Computed values

At the harmonic transition-state theory on r²SCAN+rVV10//rev-vdW-DF2 level, C2* decomposition to 2 C* over Al₃Sc(111) with mixed Al–Sc termination (remark: the same calculation in rev-vdW-DF2 missed its lab check on barriers; an adsorbed atom has sunk below the surface) shows a log10 of the reverse rate constant in s⁻¹ at 300 °C, per site at unit coverages of -2.9.
At the r²SCAN+rVV10 level, the reaction HF(g) → F(surface) + 1/2 H2(g) on F-covered Ru(0001) at a coverage of 5.3 F atoms/nm², starting from the clean surface (0.76 nm² cell) (remark: this method missed its lab check) shows a mean energy change of the reaction on going from zero to this coverage of -0.52 eV.